DFT results

β-Si3N4(0001) with 6.0 NH2 and 6.0 NH per nm², surface N atom (bonded to 2 H, and to O of the adsorbate; 1.1 Å above the adsorbate-free surface's top heavy atom) beside reacted O3 (split into O2 (on Si) and H2NO (with NH2 from the slab, with no bond to the surface)), coverage 0.67 per nm² by r2SCAN+rVV10 (remark: other products may be lower) → bond distance R(N–H) 1.02 Å, N–O bond length to the adsorbate 1.26 Å
hydroxylated m-HfO2(-111) with terminal and bridging OH coverages of 2.3 and 2.3 nm⁻², N atom (bonded to 2 H and N; accepting an H bond from O, donating an H bond to O) of intact adsorbed N2H4, at a coverage of 0.76/nm² by r2SCAN+rVV10 → bond distance R(N–H) 1.02 Å, d(N–N) 1.44 Å, H-bond distance as acceptor, measured to the H on the donor O 2.21 Å, H···acceptor distance of the hydrogen bond donated to O 2.26 Å, z − z(top heavy atom of the adsorbate-free surface) 1.3 Å
α-cristobalite SiO2(101) slab with single (Q3) silanols at a coverage of 4.9 nm⁻², N atom (in BClH2N; bonded to 2 H and B; accepting an H bond from O, donating an H bond to O) of the adsorbed product of the step O-BCl2* + NH3 → O-BCl(NH2)* + HCl (earlier: BCl3 binds at O-H and loses Cl as HCl), at a coverage of 0.61/nm² by r2SCAN+rVV10 (remark: the product may have lower forms) → bond distance R(N–H) 1.01 Å, bond distance R(N–B) 1.40 Å, H-bond distance as acceptor, measured to the H on the donor O 2.05 Å, H···acceptor distance of the hydrogen bond donated to O 2.17 Å, z − z(top heavy atom of the adsorbate-free surface) 1.5 Å
AlN(10-10) surface with every topmost Al capped by one OH and every topmost N by one H, surface N atom (bonded to H and 3 Al; donating an H bond to O; 1.7 Å below the surface's top heavy atom; one of 6 alike) by r2SCAN+rVV10 (remark: the surface is metastable, as it has a lower form) → bond distance R(N–H) 1.03 Å, minimum bond distance r_min(N–Al) 1.88 Å, distance from N to its farthest bonded Al neighbor 1.90 Å, H···acceptor distance of the hydrogen bond donated to O 2.23 Å
F–Si(100)(2×1) with one Si–F bond per dimer atom, N atom (bonded to 2 H and N, and to Si of the surface) of intact adsorbed N2H4, at a coverage of 0.85/nm² by r2SCAN+rVV10 → bond distance R(N–H) 1.02 Å, d(N–N) 1.44 Å, nitrogen–silicon bond distance to the surface 2.09 Å, z − z(top heavy atom of the adsorbate-free surface) -0.6 Å
amorphous Al2O3 with 7.2 OH groups/nm², N atom (in C6H19AlN3; bonded to H, 2 C and Al; donating an H bond to O) of reacted Al(NMe2)3 (turned into C6H19AlN3 (with H from the slab, on Al and O)), at a coverage of 0.90/nm² by r2SCAN+rVV10 (remark: one small patch, and a learned potential made the glass; the surface is metastable, as it has a lower form; other products may be lower) → bond distance R(N–H) 1.04 Å, minimum bond distance r_min(N–C) 1.47 Å, distance from N to its farthest bonded C neighbor 1.48 Å, bond distance R(N–Al) 1.99 Å, H···acceptor distance of the hydrogen bond donated to O 1.70 Å, z − z(top heavy atom of the adsorbate-free surface) 1.5 Å
bare GaN (10-10) substrate, surface N atom (bonded to H and 3 Ga; level with the adsorbate-free surface's top heavy atom) beside reacted H2S (split into SH (on Ga) and H (on N)), at a coverage of 1.01/nm² by r2SCAN+rVV10 (remark: other products may be lower) → bond distance R(N–H) 1.02 Å, minimum bond distance r_min(N–Ga) 1.94 Å, distance from N to its farthest bonded Ga neighbor 1.96 Å
adsorbate-free Cu(111), N atom (bonded to 2 H and C, and to Cu of the surface) of intact adsorbed BuNH2, at a coverage of 1.14/nm² by r2SCAN+rVV10 → bond distance R(N–H) 1.02 Å, bond distance R(N–C) 1.48 Å, nitrogen–copper bond distance to the surface 2.10 Å, z − z(top heavy atom of the adsorbate-free surface) 2.3 Å
(111)-oriented TiN with O on every N site of the next growth layer and H attached to one of every three such O atoms, N atom (in C6H20N3Sn, which has no bond to the surface; bonded to H, 2 C and Sn; donating an H bond to O; one of 2 alike) of reacted Sn(NMe2)4 (split into C6H20N3Sn (with H2 from the slab, with no bond to the surface) and C2H7N (with H from the slab, with no bond to the surface)), at a coverage of 1.08/nm² by r2SCAN+rVV10 (remark: an idealized termination; other products may be lower) → bond distance R(N–H) 1.02 Å, bond distance R(N–C) 1.47 Å, bond distance R(N–Sn) 2.47 Å, H···acceptor distance of the hydrogen bond donated to O 2.22 Å, z − z(top heavy atom of the adsorbate-free surface) 2.4 Å
Ru(0001), with a quarter layer of O in hcp hollows (2×2), N atom (in H3N2; bonded to 2 H and N, and to Ru of the surface) of the adsorbed product of the step N2H4 → NHNH2* + H* (N2H4 dissociates at a bond to H), coverage 0.99 per nm² by r2SCAN+rVV10 (remark: the product may have lower forms) → bond distance R(N–H) 1.02 Å, d(N–N) 1.44 Å, nitrogen–ruthenium bond distance to the surface 2.19 Å, z − z(top heavy atom of the adsorbate-free surface) 0.9 Å
sinoite (disilicon dinitride oxide), H_i–N_O pair, charge state 0, Cs symmetry by DFT-r2SCAN → length of the defect's N-H bond 1.014 Å, total magnetic moment (spin contribution) 0 Bohr magnetons